First-principles data

compound, symmetry, system, observed, functional, remark, highest Γ-point phonon frequency [1/cm]
NaY₂AgSe₄, P2/m, -1% strain applied along the [010] axis, -, r2SCAN, without LO-TO splitting, 221
Sc3Y2N5, I4/mmm, -, -, PBEsol, without LO-TO splitting, 626
InSnSb, F-43m, -, -, HSE06, without LO-TO splitting, 99
Cd₃HgZn₂Te₆, P3m1, under 0.5 GPa, -, r2SCAN, without LO-TO splitting, 190
MgScPtCu, F-43m, -, -, r2SCAN, without LO-TO splitting, 286
LiIO₃, P6₃, ε_biax = -0.8% in the (0001) plane, "unstrained LiIO3 (P63): highest zone-centre phonon = 848 cm⁻¹ (single crystal, E1 polar mode, Raman)", r2SCAN, without LO-TO splitting, 818
CsRb₂CeCl₆, R3, -, -, r2SCAN, without LO-TO splitting, 244
V₂MoS₅Te, P3m1, -, -, rVV10, without LO-TO splitting, 428
Ga₂AlNP₂, I-4m2, -, -, r2SCAN, without LO-TO splitting, 528
Ti2Cu3Ga, R-3m, -, -, PBEsol, without LO-TO splitting, 349
Sn₂WMoTe₈, P3m1, -, -, rVV10, without LO-TO splitting, 259
TiV₂C₂, Immm, -, -, r2SCAN, without LO-TO splitting, 696
Kr, P6₃/mmc, under 1 GPa, -, PET-OMat-S+D3(BJ) (machine-learned potential), without LO-TO splitting, 66
Ca₃AuN, Pm-3m, -, -, optB88-vdW, without LO-TO splitting, 334
V2Mn3Al, Cmmm, +0.8% uniaxial strain along [100], -, r2SCAN, doubtful; without LO-TO splitting, 354
CaNiSi₂, R-3m, -, -, MACE-MPA-0 (machine-learned potential), without LO-TO splitting, 331